Task: estimate the PW91 result for a 2D sheet of CdSn3O4 (uniaxial ΔL/L0 = +2% along the in-plane direction orthogonal to a shortest lattice vector) (remark: doubtful).
Answer: electron affinity 2.71 eV

As measured, Al3Fe (C2/m) has a Young's modulus of 130 GPa.
Task: estimate the EAM (force field) result for cubic Al3Fe in Pm-3m, cubic.
Answer: shear modulus (Hill average) 46.11 GPa, Young's modulus (Hill average) 122.1 GPa, elastic constant C11 161.7 GPa, elastic constant C12 92.72 GPa, elastic constant C44 56.01 GPa and Poisson's ratio (Hill average) 0.324